When monoclinic Ga₃Al₂InSb₆ in No. 8 is calculated with r2SCAN+rVV10 (remark: doubtful: it includes the strain energy of another functional's geometry), the mixing enthalpy with respect to Cm GaAlSb₂ and Cm GaInSb₂ is 7.029 meV per atom.